Calculated properties

Within MACE-MPA-0+D3(BJ) (machine-learned potential), C4H9NO4Se [Pc, monoclinic] (under 3 GPa) is found to have a V/N of 9 Å³ per atom.
InGaAl4Sb4P2 [Cm, monoclinic] was studied in mTASK, where its strong-absorption edge at α = 10 × 10⁴ cm⁻¹ equals 3.017 eV, its reflectivity R(λ = 589 nm) equals 26.00 %, its real refractive index (589 nm) equals 3.077, its Im(ñ) at 589 nm equals 0.096, its real refractive index (193 nm) equals 1.612 and its Im(ñ) at 193 nm equals 2.799.
SrO [P63/mmc] (-2% biaxial strain in the (11-20) plane) was studied in HSE06, where its strain perpendicular to the (11-20) plane equals 1.355 %.
LaAu2GeSb [P4/nmm, tetragonal] (constrained to the LaPd2GeSb lattice) was studied in HSE06, where its density of states within about 0.2 eV of the Fermi energy equals 0.195 states/eV per atom.
Within BEEF-vdW, Ta3C4 (tantalum carbide) [Immm, orthorhombic] (constrained to the Ta3B4 lattice) (remark: doubtful: a control may not isolate what it is meant to, or may not be quite as described) is found to have a density of states within about 0.2 eV of the Fermi energy of 0.410 states/eV per atom.
rubidium germanium chloride (RbGeCl3) [Cmcm, orthorhombic] was studied in PET-MAD-S 1.6 (machine-learned potential), where its ΔEf equals -1.4 eV atom⁻¹.
Hf3ZrPd4Ge4 (hafnium zirconium palladium germanide) [Pm, monoclinic] (ε_biax = +0.5% in the (001) plane) was studied in HSE06, where its elastic strain energy equals 0.784 meV per atom and its average in-plane stress (tensile positive) equals 1.468 GPa.
Pt2Co5Ni3 intermetallic [P3m1, trigonal] was studied in EAM (force field), where its V/N equals 12 Å³ per atom.
La2Ni3ZnSb4 [P-4m2] (+1% uniaxial strain along [110], other dimensions held) was studied in AM05, where its calculated band-gap energy equals 0.0 eV.
Within BEEF-vdW, Zr3TiS8 (zirconium titanium sulfide) [Cmmm, orthorhombic] is found to have a ΔEf of -1.4 eV atom⁻¹.
Within vdW-DF-cx, Mg2IrO4 (magnesium iridium oxide) [P2/m, monoclinic] (remark: doubtful: it includes the strain energy of another functional's geometry) is found to have a ΔEf of -1.8 eV atom⁻¹.
Within BEEF-vdW, YLu2Sc3Pd6 intermetallic [Immm, orthorhombic] (under uniaxial strain of -1% in the [001] direction) is found to have a density of states within about 0.4 eV of the Fermi energy of 0.698 states/eV per atom.
Within MACE-MPA-0 (machine-learned potential), Cd2HgZnTe4 [Pm] is found to have a V/N of 35 Å³ per atom.
Within PBEsol, Yb2CN2Cl2 [C2/m, monoclinic] is found to have a ΔEf of -1.8 eV atom⁻¹.
Within SevenNet-l3i5 (machine-learned potential), CoNi3GeSi3 [R3, rhombohedral] is found to have a wavenumber of the lowest-lying optical phonon at the Brillouin zone centre (negative if imaginary) of 87.64 1/cm.
PbSi5 (lead silicide) [Fmm2, orthorhombic] (under 2 GPa) was studied in r2SCAN, where its density of states within about 0.4 eV of the Fermi energy equals 0.089 states/eV per atom.